Co₄PtSi₁₀ in C2/m, no. 12 by PBE => atomic volume 13.4 A^3/atom